Simulation summary

C$_{20}$H$_{12}$F$_2$N$_4$O$_4$ (C2/c, no. 15), +1.5% biaxial strain in the (100) plane by DFT (LDA) (remark: doubtful) => average electron effective mass 8.89 m₀
CI$_3$F$_3$Ge (C2/m, no. 12) by vdW-DF-cx => calculated bandgap 2.19 eV
ZnInAsTe (R3m, no. 160) by DFT-r2SCAN => reciprocal of the direction-averaged inverse hole effective mass 0.321 m₀
LaSbS (Pmmn, no. 59), on the lattice of LaAsS by DFT (LDA) (remark: doubtful) => average DOS within approximately ±0.4 eV of the Fermi level 0.106 states/eV per atom